Calculated properties

Task: estimate the LAK on r²SCAN geometries result for an In atom (bonded to 6 O; 3.94 Å from the defect) at interstitial H (charge -1; as H on metal; nearest metals Ga at 1.6 Å, In at 2.8 Å, In at 3.1 Å, In at 3.3 Å and Ga at 3.3 Å) in amorphous multicomponent oxide with In, Ga and Zn cations in a mole ratio of 4:1:1 (remark: such values missed their lab check, which had only other elements; a learned potential made the glass; usually not the lowest form at this charge).
Answer: ¹¹⁵In NQCC (C_Q) -159 MHz

Task: estimate the LAK ΔSCF on r²SCAN geometries result for a Ga atom (neighbours O at 1.87, 1.88, 1.91 and 1.98 Å; H at 1.80 Å; nearest metal In at 3.05 Å; 1.8 Å from the defect) at interstitial H (charge -1; as H on metal; nearest metals Ga at 1.8 Å, In at 2.1 Å, In at 2.4 Å, In at 3.3 Å and Ga at 3.5 Å) in amorphous In-Ga oxide (In:Ga = 1:2) (remark: not checked against measurements; a learned potential made the glass; usually not the lowest form at this charge; includes a lasting rearrangement of the glass; without the cell's charged background, about 0.2 eV higher per unit of positive charge).
Answer: Ga 2p BE shift vs. mean Ga BE of the defect-free film -0.43 eV

Q: What does optB86b-vdW on r²SCAN geometries give for Bi diffusion by exchange with a vacancy in Ni-Al compound Ni2Al3 in P-3m1, trigonal (solute Bi substituted for Ni plus an Ni vacancy as the starting pair, whose minimum-energy configuration has Bi on the Al site, rich conditions bounded by the pure elements or by vacancies forming spontaneously, ignoring competing phases) (remark: the same calculation in r2SCAN missed its lab check; an upper bound; diffusion in real samples may be far faster)?
A: The activation energy for diffusion including vacancy formation in the nickel-rich limit is 2.98 eV and the activation energy for diffusion including vacancy formation in the aluminum-rich limit is 1.43 eV.

Task: estimate the DFT-r2SCAN result for an O atom (bonded to 4 Zn at 1.95 to 2.02 Å) in amorphous indium zinc oxide with an atomic In:Zn ratio of 1:3 (quenched sample no. 7, free of defects) (remark: such values missed their lab check; a learned potential made the glass).
Answer: ¹⁷O C_Q -1.57 MHz and quadrupolar asymmetry 0.66